Calculated properties

With ωB97M-V/SMD//B3LYP-D4 with 12 explicit outer waters and a learned potential's vibrations, we obtain for the aqueous conversion of [Y(C6H6O7)(H2O)5]⁺ (square antiprismatic, singlet, ligand bound by 1 alcohol OH and 2 carboxyl O, protonated at carboxyl O and coordinated alcohol O) to [Y(C6H6O7)(H2O)6]⁺ (square antiprismatic, singlet, ligand bound by 2 carboxyl O, protonated at alcohol O and carboxyl O) (balanced by liquid water; ligand, in any protonation state: citrate) (remark: not checked against measurements; unsure by about 10 kJ/mol) a standard Gibbs energy change at 25 °C of 21.0 kJ mol⁻¹.
Calculations on the reaction Al(C₂H₅)₂* + RuCl₄* → Al(C₂H₅)₂Cl* + RuCl₃* on the Al/Ru-terminated RuAl(110) surface with RPBE//rev-vdW-DF2 (remark: this method puts whole depositions too far uphill) yield a reaction energy for separately adsorbed reactants and products of 0.49 eV.
Calculations on the etch step Cl2(g) → Cl (on a further Si) + Cl (on the site's neighbour Si), with the surface's Si-Si parted, and Si-H formed (the first reaction of Cl2 near the Si-Si back bond of (*GeH)(*Si)2SiH) on Si0.5Ge0.5(100)-(2×1), with one H on each dimer atom (near the site: one Si that starts bonded to Si at 2.35, Ge at 2.38, Ge at 2.40 and Ge at 2.41 Å, 1.22 nm² cell) with r²SCAN+rVV10 (remark: one random arrangement of the alloy) yield a transition-state shift in the cell's outward dipole moment, referenced to the surface before the step of -0.85 e Å and an outward dipole moment of the cell with the products adsorbed, relative to the unreacted surface of -0.19 e Å.
Calculations on the activated complex of the gas-phase ligand exchange RhH(CO)₄ + SiH₃N(CH₃)₂ → Rh(N(CH₃)₂)(CO)₄ + SiH₄ (S = 0 pathway) with ωB97X-D3(BJ) yield a breaking Rh–H bond length of 3.45 Å, a breaking-bond Rh-H MBO of 0.00, a breaking Si–N bond length of 2.72 Å, a breaking-bond Si-N MBO of 0.10, a length of the forming Rh–N bond of 2.21 Å and a Rh–N Mayer bond order (forming bond) of 0.50.
Calculations on the reaction Si-Si + NH3 → Si-NH2 + H-Si of one molecule with one Si-Si bond in amorphous Si₅₂N₅₆H₁₆ (a model of Si-rich SiN:H at 13 at.% H concentration) (at a single 2.43 Å bond chosen to give a low transition state, with the attacked Si bonded to 3 N and 1 Si and the departing Si bonded to 1 H, 2 N and 1 Si at 106°, 110° and 117° to the bond) with r²SCAN+rVV10 (remark: not checked against measurements; the glass is a bond-switching model) yield an energy of the pre-reaction complex relative to the gas-phase molecule and the bare glass of -0.39 eV.
With GGA-PBEsol, we obtain for the band of the antisymmetric Mo-O stretch of O bonded to Mo (one mode per cell) at the reacting site after the step Si-H* + MoO2Cl2 → Si-MoO2Cl* + HCl on Si(110) slab with a single H atom adsorbed on every top-layer atom (cell covering 1.3 square nanometres) (remark: another conformer than in r2SCAN+rVV10; the product may have lower forms) a band position (harmonic approximation) of 961 cm⁻¹.
With r²SCAN+rVV10 on rev-vdW-DF2 geometries, we obtain for an ordered monolayer of the carboxylic acid C5H10O2 (R-COOH → RCOO* + ½ H2, R = butyl) on clean nickel (111) surface (Γ = 3.85 molecules nm⁻², 1/cell) (remark: this kind of calculation missed its lab check; such changes were mostly too negative) a WF shift vs. uncoated substrate of -1.27 eV.
With rev-vdW-DF2, we obtain for HCOOH* → CHOH* + O* on Cp-precovered Ru(0001) (1.3 Cp/nm²) (1.59 nm² of surface per periodic cell) a TS O···C distance (bond cleavage) of 1.81 Å, an imaginary frequency of the transition state (magnitude, rigid slab) of 288 cm⁻¹, a net adsorbate charge at the transition state from Bader analysis of -0.71 e and a zero-point energy contribution to the forward activation barrier of -0.03 eV.
With r²SCAN, we obtain for Li on Ga's site in wurtzite GaN [P63mc] (charge -2, C3v symmetry, local vibrational mode: the 6th highest of 7, 2-fold degenerate, in a phonon gap) a fractional contribution of the defect's lithium atom to the kinetic energy of the mode of 0.30, a fractional contribution to the mode's kinetic energy from the largest contributor of 3 nitrogen atoms 2.02 Å from the defect's lithium of 0.13, a kinetic energy distribution (KED) fraction for the 2nd most contributing of 3 N atoms located 2.02 Å from the defect Li of 0.12, a KE(N)/KE(mode) for N at 2.02 Å from defect Li (3rd highest ratio of 3 such atoms) of 0.11, a fraction of the mode's kinetic energy on a nearby Ga atom (larger contribution of 2 such atoms) of 0.03 and a mode kinetic energy fraction on the smaller contributor of 2 nearby Ga atoms of 0.03.
Calculations on the reaction Mo(CH2CHCH2)Cp(CO)2* → MoCp(CO)2* + CH2CHCH2* on Mo(321) precovered with 10.8 NH per nm² (1.67 nm² of surface per periodic cell) with harmonic transition-state theory on r²SCAN+rVV10//rev-vdW-DF2 (remark: the same calculation in rev-vdW-DF2 missed its lab check on clean surfaces' barriers; only an estimate, as no saddle converged; may be too fast, as any rise to the separated fragments isn't counted) yield a log10 of the reactive sticking probability at 300 °C, assuming no blocking by the layer of -8.9.
With harmonic transition-state theory on rev-vdW-DF2, we obtain for the elementary step CHOH* → CH* + OH* over Ir(111) in the presence of 5.8 preadsorbed CH₃C species per nm² (1.03 nm² of surface per periodic cell) (remark: this method missed its lab check on clean surfaces' barriers) a lg(k_fwd/s⁻¹) at 200 °C of 6.8, a lg(k_fwd/s⁻¹) at 300 °C of 7.9, a lg(k_fwd/s⁻¹) at 400 °C of 8.7 and a log10 of the backward rate constant in site⁻¹ s⁻¹ at 300 °C and unit coverages of 5.4.
With transition-state theory on RPBE//r²SCAN+rVV10, we obtain for the etch step (*O)SiF3 + NF3(g) → *ONF2 + SiF4(g) (NF3 breaking the last Si-O back bond; once the site has reacted with 1 HF) on a-SiO₂ surface at a coverage of 4.1 F nm⁻² (scission of the 1.61 Å bond at the Si with starting bonds Si-F 1.56, 1.57, 1.57 Å and Si-O 1.61 Å, in-plane cell area 1.45 nm²) (remark: r2SCAN+rVV10 missed its lab check on barriers; a lower path may exist; one patch of a glass that a learned potential made; one site of one small amorphous model; the surface is metastable, as it has a lower form) a base-10 logarithm of the reaction rate in s⁻¹ per unoccupied site, starting from the gaseous reactant at 1 Torr and 25 °C of -39.8, a base-10 logarithm of the reaction rate in s⁻¹ per unoccupied site, starting from the gaseous reactant at 1 Torr and 250 °C of -22.1 and a base-10 logarithm of the reaction rate in s⁻¹ per unoccupied site, starting from the gaseous reactant at 1 Torr and 600 °C of -12.4.
With LAK on r²SCAN geometries, we obtain for an O atom (bonded to 2 Ga and 1 Zn at 1.83 to 1.94 Å) in amorphous In-Ga-Zn-O (In:Ga:Zn = 2:3:1) (no defects, quench #6) (remark: such values missed their lab check; a learned potential made the glass) a ¹⁷O quadrupolar coupling constant C_Q of 4.95 MHz.
With rev-vdW-DF2, we obtain for adsorbed atomic C on Al/Co-terminated, (110)-oriented CoAl predosed with I to a coverage of 3.3 × 10¹⁴ atoms/cm² (0.91 nm² of surface per periodic cell) a minimum adsorbate–surface C–Co distance of 1.74 Å and a minimum adsorbate–surface C–Al distance of 2.03 Å.
Calculations on a F interstitial defect next to S substituting for C (Fᵢ–S(C)) in 4H-SiC [No. 186] (4H polytype, charge 0, spin 1/2, on the hexagonal site of C, about Cs symmetry, nucleus: C with 4 Si at 1.88 to 1.89 Å, 3.55 Å from the atom with the most spin, mean of 2 alike) with DD-PBE0 on HSE06 geometries (remark: probably depends on the cell's size; a mean over unlike nuclei or directions) yield a ¹³C isotropic hyperfine parameter a_iso of 28.3 MHz, a dipolar part of the ¹³C hyperfine interaction, (A∥ − A_iso)/2 of 0.14 MHz and a Voronoi spin population of the atom of 0.005 electrons.
With r²SCAN-D4//ωB97X-D3(BJ), we obtain for the protonolysis reaction ScCl₂F(g) + HF(g) → ScClF₂(g) + HCl(g) (remark: the same calculation in ωB97M-V missed its lab check on transition metals' reaction enthalpies) a reaction enthalpy ΔH_r (298 K) of -20.2 kJ mol⁻¹.
Calculations on germanium-site cerium in α-quartz GeO$_2$ with HSE (remark: less sure for a partly filled d or f shell; a charge may not be stable; the carriers may be the host's own; the host's gap may be too narrow; not checked against measurements) yield a (+2/+1) thermodynamic transition level above the valence band edge of 0.87 eV and a (+2/+1) thermodynamic transition level below the conduction band edge of 4.71 eV.
With ωB97X-D3(BJ), we obtain for the transition state of the gas-phase protolysis Ta(CH3O)5 + HI → Ta(CH3O)4I + CH3OH (singlet path) a breaking Ta–O bond length of 2.00 Å, a breaking-bond Ta-O MBO of 0.80, a breaking H–I bond length of 1.68 Å, a breaking-bond H-I MBO of 0.82, a length of the forming Ta–I bond of 3.83 Å and a Ta–I Mayer bond order (forming bond) of 0.14.
With ωB97X-D3(BJ), we obtain for the protonolysis reaction GeH(OH)₃(g) + H₂O(g) → Ge(OH)₄(g) + H₂(g) a ΔS of reaction at 1 bar and 298 K of -45.2 J/(mol K) and a zero-point energy correction to the reaction enthalpy of -13.0 kJ mol⁻¹.
With r²SCAN, we obtain for Nb-substituted In₂O₃ (Ia-3, 1.56% of In atoms replaced, dopant density 4.8×10²⁰ cm⁻³) (neutral dopants periodically arranged on sites of symmetry 2 with 6-fold oxygen coordination, undoped lattice constants from r2SCAN, SOC omitted) (remark: the same calculation in HSE06 missed its lab check) a calculated energy gap change due to doping, between the band edges of host character of 0.031 eV.
Calculations on the pre-abstraction complex for In(CH₃)₃ + Br → In(CH₂)(CH₃)₂ + HBr (gas phase) (total electron spin 1/2) with ωB97X-D3(BJ) yield a S − ΣS(free reactants) at 298 K, 1 bar of -97.9 J/(mol K), an In···Br separation in the additional bonding contact between the reactants of 2.51 Å, a Mayer bond index of the additional In–Br bond joining the two reactants of 0.89, a sum of Hirshfeld atomic charges Σq over the fragment from reactant 1 of 0.33 e and a fragment spin population of reactant 1 of 0.97.
Calculations on a Ga atom (bonded to 4 O; 2.30 Å from the defect) at an O vacancy holding two H (charge 0; as two H on metals; the missing O was bonded to 2 In and 1 Ga; nearest metals Ga at 1.9 Å, Ga at 2.7 Å, In at 2.9 Å, Ga at 3.2 Å and In at 3.3 Å) in amorphous indium-gallium oxide (1:2 In:Ga) with HSE06 on r²SCAN geometries (remark: such values missed their lab check; a learned potential made the glass) yield a nuclear quadrupole coupling constant C_Q of ⁷¹Ga of 21.4 MHz.
With HSE, we obtain for wurtzite Al0.67Sc0.33N with As on 8.33% of the anion sites (stress-free, one quasi-random Al32Sc16N44As4 cell) (remark: this method missed its lab check) a calculated bandgap energy (counting any defect levels) of 2.71 eV.
Calculations on Sb adatom at a close-packed V(110) step with transition-state theory on RPBE with PBEsol's prefactor (remark: the same calculation in r2SCAN+rVV10 missed its lab check on barriers) yield a terrace site-to-site jump frequency per path at 25 °C of 3.6e+09 s⁻¹, a terrace site-to-site jump frequency per path at 100 °C of 1.2e+10 s⁻¹ and a terrace site-to-site jump frequency per path at 250 °C of 4.8e+10 s⁻¹.
Calculations on Mo substituting for Al (Mo(Al)) in Al1 N1 (charge -1, spin 2, about C1 symmetry, nucleus: Al with 4 N at 1.86 to 1.91 Å, 3.13 Å from the atom with the most spin) with DD-PBE0 on HSE06 geometries yield a Voronoi spin population of the atom of 0.022 electrons.
Calculations on a Si dangling bond (backed by two C and one N) with added OH near the interface of nitrided SiO2 on 4H-SiC(11-20) (depth 0.7 Å in 4H-SiC, interface 2) with HSE (remark: one site in one model; its depth differs with its charge) yield a net spin magnetic moment in charge state 0 of 0.00 μ_B.
Calculations on the TS for inward diffusion of H at Al-terminated Al₃Ta(110) (H areal density 1.4 × 10¹⁴ cm⁻², lowest-energy subsurface site no deeper than 2.15 Å ↔ lowest-energy site at 2.15–5 Å depth) with rev-vdW-DF2 yield a H vib. freq. (fixed host, lower of 2 modes ⊥ to path) of 1304 cm⁻¹ and a higher frequency of the two H modes orthogonal to the reaction coordinate in a rigid host of 1483 cm⁻¹.
With LDA on r²SCAN+rVV10 geometries, we obtain for a free-standing (100) film of 6 cation layers cut from non-polar orthorhombic (Pbcn) Hf0.5Zr0.5O2 (indexed on a 4.9 × 5.7 × 5.2 Å cell, Hf and Zr in alternate planes, with 1 HF taken up on each face per 30 Å² cell) (remark: not checked against measurements) a γ_surf (mean of both faces, relative to the crystal and free HF at 0 K) of 0.60 J/m^2, an E − E_ref (ref.: bulk monoclinic P21/c with isolated HF at 0 K) of 380.7 meV per cation and a parent-crystal ΔE vs. bulk monoclinic (P21/c) of 194.4 meV per cation.
Calculations on the reaction O-TiBr3* + H2O → O-TiBr2(OH)* + HBr (co-reactant's ligand exchange; following O-H* + TiBr4 → O-TiBr3* + HBr; the grafted Ti is bonded to one O and one OH of the surface) on hydroxylated anatase TiO₂(001), OH_t density = 4.7 nm⁻² (t = terminal) (cell cross-section 1.28 nm² parallel to the surface) with r²SCAN+rVV10 yield a zero-point vibrational energy (ZPVE) correction to the adsorption energy of the reactant before it reacts of 0.10 eV and a ΔE_ZPE of the overall reaction, from separated reactants to separated products of -0.07 eV.
With HSE, we obtain for Y substituting for Hf next to Lu substituting for Hf (Y(Hf)–Lu(Hf)) in monoclinic HfO₂ [No. 14] (charge -1, spin 1/2, about C1 symmetry, nucleus: Y with 7 O at 2.17 to 2.34 Å, part of the defect, 2.34 Å from the atom with the most spin) (remark: this charge is never the stable one; the isotropic part lacks core polarization) an isotropic part of the ⁸⁹Y hyperfine tensor of 4.01 MHz and an A_dip(⁸⁹Y) (A∥ = A_iso + 2A_dip) of 0.15 MHz.
With RPBE on r²SCAN geometries, we obtain for Zr substituting for Sc (Zr(Sc)) in Al3 Sc1 [No. 221] (remark: not checked against measurements) a solution energy of Zr relative to bulk Zr and bulk Sc of -0.15 eV.
Calculations on the aqueous cleavage of the Si-O bond of SiF3-OSO2OH (a cluster model of SiO2 in sulfuric acid) by HF (3 additional explicit water molecules, 1 M etchant, associative mechanism) with LC-ωPBE-D3(BJ)/SMD//B3LYP-D4 (remark: this method missed its lab check) yield a ΔG_IM relative to the sum of the isolated reactants (adduct intermediate, T = 25 °C) of -66.1 kJ mol⁻¹ and a Gibbs free energy of the product complex relative to the separated reactants at 25 °C of -64.3 kJ mol⁻¹.